formula	theory	result
rhombohedral CdCN2(01-12)/γ-Ca2GeO4(100) interface	r2SCAN+rVV10 with HSE06 band edges	ΔEv (CdCN2 relative to Ca2GeO4) 1.87 eV; ΔEc (CdCN2 relative to Ca2GeO4) 0.02 eV
cubic ZnTe(100)/cubic CdS(100) interface, fit 2	r2SCAN+rVV10 with HSE06 band edges	ΔEv (ZnTe relative to CdS) 1.35 eV
Ibam SiS2(010) on Pca21 Bi2MoO6(110)	r2SCAN+rVV10 with HSE06 band edges	ΔEv (SiS2 relative to Bi2MoO6) 0.06 eV; ΔEc (SiS2 relative to Bi2MoO6) 0.89 eV
half-Heusler LiAlSi(110)/tetragonal HgCdTe2(100) [zincblende (110)] interface	r2SCAN+rVV10 with HSE06 band edges	ΔEv (LiAlSi relative to HgCdTe2) 0.88 eV; ΔEc (LiAlSi relative to HgCdTe2) 0.91 eV